Computed values

Within LDA, an ultrathin sheet of indium monosulfide (InS) (cell parameters taken from InSe) is found to have a computed min. direct gap of 1.364 eV. SrPbSn2O6 [Pmm2] (on the lattice of BaPbSn2O6) was studied in PBEsol, where its computed min. direct gap equals 1.829 eV.